According to r2SCAN, the 99Ru Mössbauer effect in Zr2RuPdBi2 (space group No. 122) has an isomer shift against Ru metal (Ru) of -0.39 mm/s, a quadrupole coupling (Ru) of 0.04 mm/s, a field gradient Vzz (Ru) of 0.57 ×10²¹ V/m² and a field gradient's asymmetry (Ru) of 0.00.
According to r2SCAN, Ba2WO5 (space group No. 62) has a bulk over shear modulus of 1.88, a longitudinal sound speed of 4.59 km/s, a transverse sound speed of 2.56 km/s, a mean sound speed of 2.85 km/s, a Debye temperature of 342 K and a minimum lattice thermal conductivity of 0.88 W/(m K).
According to r2SCAN+rVV10 shifted to the HSE06 gap, Ta3SeIBr6 (space group No. 156) has a computed onset above band gap of 0.00 eV, an onset of direct absorption at 10 per μm of 1.88 eV, a direct absorption at 589 nm of 3.7 per μm and an efficiency of an ideal solar cell 0.5 μm thick by direct absorption of 29.6 %.
According to r2SCAN+U, Sr5Mn3O12F (space group No. 176) has an elastic constant (C11) of 123 GPa, an elastic constant (C12) of 51.8 GPa, an elastic constant (C13) of 50.9 GPa, an elastic constant (C33) of 147 GPa and an elastic constant (C44) of 31.1 GPa.
According to r2SCAN, BaScO(AsO4) (space group No. 15) has a volume of 14.7 Å³ per atom.
According to r2SCAN, ordered RbK0.5Na0.5O (space group No. 72) has a hole mass (along a) of 2.9 m_e, a hole mass (along c) of 7.7 m_e and a hole mass (along b) of 17 m_e.
At the r2SCAN level, Sc6AuAl5 (space group No. 65) shows an interband ε2 (3 eV) of 13 and an interband ε2 (5 eV) of 6.6.
At the r2SCAN level, Sr2IrAuAl4 (space group No. 38) shows an elastic constant (C44) of 24.0 GPa, an elastic constant (C55) of 29.4 GPa and an elastic constant (C66) of 64.4 GPa.
According to r2SCAN+U, Ra2MgNpO6 (space group No. 225) has a nearest neighbours (Np–O) of 2.08 Å, a nearest neighbours (Mg–O) of 2.16 Å and a nearest neighbours (Ra–O) of 3.00 Å.
At the r2SCAN level, Mg3ZrRh3 (space group No. 65) shows a mean Bader charge (Mg) of 1.51 e, a mean Bader charge (Zr) of 1.46 e and a mean Bader charge (Rh) of -2.00 e.
According to r2SCAN+rVV10, C6H8Cu2Mo3N6O10 (space group P-1) has a hole mass (at 7° from c) of 28 m_e.
At the r2SCAN level, BaMg2 (space group Fd-3m) shows a permittivity at 633 nm (ε1) of -10 and a permittivity at 633 nm (ε2) of 8.7.